{"formula": "Al_In point defect close to the interface of amorphous HfO2 on amorphous In2O3", "case": "depth in a-In2O3 = 3.0 Å, relative to interface 1", "xc": "HISS", "remark": "one site in one model; shallow levels aren't counted", "q(EF = E_VBM), a-In2O3 [e]": 2, "thermodynamically stable charge state for EF at the a-In2O3 CBM [e]": 0.00}